Calculations on the (210) face of rhodium palladium phosphide RhPdP in Pnma, no. 62 with RPBE yield an Ead of H using RPBE of -0.44 eV, an Ead of S using RPBE of -1.14 eV and a difference in energy of adsorption (H minus S) at the GGA-RPBE level of 0.70 eV. Calculations on the (110) face of manganese titanium nitride MnTiN₂ in P4/nmm, no. 129 (slab: large) with RPBE yield an Ead of H using RPBE of -0.12 eV, a RPBE Ead(OH) of -0.56 eV and a RPBE adsorption energy of H relative to that of OH of 0.44 eV.